DFT results

[DFT-r2SCAN] (001)-oriented S₄Sc₂Yb surface (Pnma): work function = 4.33 eV
[DFT-r2SCAN] MnRu₂Ta (Fm-3m): formation energy = -0.40 eV/atom